Computed values

CdAlS2Cl (P2/m), at 4.5 GPa
functional: DFT-LDA
volume: 20.0 Å3/atom

trigonal barium disilicide (P-3m1), -4.5% (0001) biaxial strain
functional: PW91
lowest Γ-point phonon frequency excluding acoustic modes (imaginary reported as negative): 136.2 1/cm